Calculated properties

formula & symmetry & functional & magnetic moment [μB/atom] \\
\hline
CsMnH3 & Pm-3m & GGA-PBEsol & 0.0 \\